HSE run on zinc-blende cadmium telluride [#216], Ti-on-Cd substitution, M_tot = 1 μ_B at q = +1, M_tot = 2 μ_B at q = 0 (remark: such barriers missed their lab check, and real ones can be far lower) finished: classical capture barrier from the configuration-coordinate curves (electron capture at charge +1) = 0.29 eV, Marcus capture barrier (electron capture at charge +1) = 0.27 eV, classical capture barrier from the configuration-coordinate curves (hole capture at charge 0) = 0.22 eV, Marcus capture barrier (hole capture at charge 0) = 0.21 eV
r²SCAN run on bixbyite indium oxide [#206], Co-on-In substitution, In site with 6 O ligands, mean bond length 2.18 Å, net spin moment 1 μB when the charge is +1 and 2 μB when it is 0, metastable geometry at charge 0 (remark: a lower electronic state was found; such barriers missed their lab check, and real ones can be far lower) finished: classical capture barrier from the configuration-coordinate curves (electron capture at charge +1) = 0.05 eV, Marcus capture barrier (electron capture at charge +1) = 0.04 eV
DD-r2SCAN run on monoclinic gallium oxide, S-on-O substitution, O site type: 3 × Ga at mean 1.91 Å, spin polarization 1 μB at q = +3 and 0 μB at q = +2 (remark: one charge is never the lowest (negative U); the host also self-traps holes; such barriers missed their lab check, and real ones can be far lower) finished: classical capture barrier from the configuration-coordinate curves (hole capture at charge +2) = 0.00 eV, Marcus capture barrier (hole capture at charge +2) = 0.00 eV
r²SCAN run on 4H-silicon carbide [#186], Ti-on-Si substitution adjacent to a Mg-on-Si substitution, kk configuration on Si sites, total magnetic moment 1 μ_B for q = -1 and 0 μ_B for q = -2 (remark: from an extrapolated curve; such barriers missed their lab check, and real ones can be far lower) finished: classical capture barrier from the configuration-coordinate curves (hole capture at charge -2) = 0.61 eV
HISS run on MgO [Fm-3m], Ni on Mg's site, net spin 0 μB at charge +2 and 1 μB at charge +1 (remark: a lower electronic state was found; such barriers missed their lab check, and real ones can be far lower) finished: classical capture barrier from the configuration-coordinate curves (hole capture at charge +1) = 0.08 eV, Marcus capture barrier (hole capture at charge +1) = 0.08 eV
HSE run on BN [F-43m], Co on B's site, net spin 2 μB at charge 0 and 3 μB at charge -1 (remark: from an extrapolated curve; such barriers missed their lab check, and real ones can be far lower) finished: classical capture barrier from the configuration-coordinate curves (hole capture at charge -1) = 1.43 eV
r²SCAN run on w-aluminum nitride, Cl-on-N substitution, total spin moment of 1 μB in the +1 charge state and 0 μB in the 0 charge state, with a metastable structure in the 0 charge state (remark: such barriers missed their lab check, and real ones can be far lower) finished: classical capture barrier from the configuration-coordinate curves (electron capture at charge +1) = 0.14 eV, Marcus capture barrier (electron capture at charge +1) = 0.14 eV
HSE run on zincite (zinc oxide), As-on-O substitution, M_tot = 0 μ_B at q = +3, M_tot = 1 μ_B at q = +2 (remark: it has rearranged away from the named sites; the same atoms are lower as another defect; a lower electronic state was found; one charge is never the lowest (negative U); one vibration describes it poorly; such barriers missed their lab check, and real ones can be far lower) finished: classical capture barrier from the configuration-coordinate curves (hole capture at charge +2) = 0.31 eV
DD-r2SCAN run on zinc-blende ZnTe, Co-on-Zn substitution, M_tot = 3 μ_B at q = 0, M_tot = 2 μ_B at q = -1 (remark: from an extrapolated curve; such barriers missed their lab check, and real ones can be far lower) finished: classical capture barrier from the configuration-coordinate curves (electron capture at charge 0) = 0.81 eV
DD-r2SCAN run on wurtzite gallium nitride, Cd-on-Ga substitution adjacent to a Ca-on-Ga substitution, total spin moment of 1 μB in the -1 charge state and 0 μB in the -2 charge state, with a metastable structure in the -2 charge state (remark: the pair isn't bound at some charges; such barriers missed their lab check, and real ones can be far lower) finished: classical capture barrier from the configuration-coordinate curves (electron capture at charge -1) = 0.86 eV, Marcus capture barrier (electron capture at charge -1) = 0.98 eV, Marcus capture barrier (hole capture at charge -2) = 0.49 eV
r²SCAN run on α-quartz GeO2 [P3121], Mg on Ge's site, net spin 0 μB at charge 0 and 1 μB at charge -1, in a metastable form at charge 0 (remark: it has rearranged away from the named sites; a lower electronic state was found; one vibration describes it poorly; such barriers missed their lab check, and real ones can be far lower) finished: classical capture barrier from the configuration-coordinate curves (hole capture at charge -1) = 0.00 eV
HSE run on monoclinic zirconia, As-on-O substitution, O site type: 3 × Zr at mean 2.09 Å, spin polarization 0 μB at q = +7 and 1 μB at q = +6 (remark: it has rearranged away from the named sites; one charge is never the lowest (negative U); an unsure charge correction; the carrier changes its orbital on the way; one vibration describes it poorly; from an extrapolated curve; such barriers missed their lab check, and real ones can be far lower) finished: classical capture barrier from the configuration-coordinate curves (electron capture at charge +7) = 0.13 eV
HISS run on beta-silicon nitride, Tc-on-Si substitution, M_tot = 0 μ_B at q = -1, M_tot = 1 μ_B at q = -2 (remark: the carrier changes its orbital on the way; from an extrapolated curve; such barriers missed their lab check, and real ones can be far lower) finished: classical capture barrier from the configuration-coordinate curves (electron capture at charge -1) = 0.08 eV
r²SCAN run on baddeleyite-type hafnium oxide, missing O atom adjacent to a Sc-on-Hf substitution, O site with 4 Hf ligands, mean bond length 2.20 Å, net spin moment 1 μB when the charge is 0 and 0 μB when it is -1, metastable geometry at charge 0 (remark: the host also self-traps holes; such barriers missed their lab check, and real ones can be far lower) finished: classical capture barrier from the configuration-coordinate curves (hole capture at charge -1) = 1.59 eV, Marcus capture barrier (hole capture at charge -1) = 1.48 eV
HISS run on zinc-blende GaAs [F-43m], C on As's site next to a vacancy of Ga, net spin 0 μB at charge 0 and 1 μB at charge -1, in a metastable form at charge -1 (remark: the same atoms are lower as another defect; the pair isn't bound at some charges; such barriers missed their lab check, and real ones can be far lower) finished: classical capture barrier from the configuration-coordinate curves (electron capture at charge 0) = 0.01 eV, Marcus capture barrier (electron capture at charge 0) = 0.01 eV, Marcus capture barrier (hole capture at charge -1) = 0.44 eV
HSE run on α-quartz silica [#154], P-on-Si substitution adjacent to a C-on-O substitution, M_tot = 2 μ_B at q = +1, M_tot = 1 μ_B at q = 0 (remark: from an extrapolated curve; such barriers missed their lab check, and real ones can be far lower) finished: classical capture barrier from the configuration-coordinate curves (electron capture at charge +1) = 1.82 eV